{"compound": "(110)-oriented AgBaAsTe3 surface", "space_group": "P2_1/m", "system": "3.9 Å thick", "method": "DFT-r2SCAN", "mean nearest-neighbour distance [Å]": 2.759, "distance between the top and bottom atomic planes of the slab [Å]": 4.645, "min. internuclear distance [Å]": 2.527}
{"compound": "(010)-oriented Al5Ag3 surface", "space_group": "Cm", "system": "4.4 Å thick", "method": "DFT-r2SCAN", "mean nearest-neighbour distance [Å]": 2.614, "distance between the top and bottom atomic planes of the slab [Å]": 2.908, "min. internuclear distance [Å]": 2.539}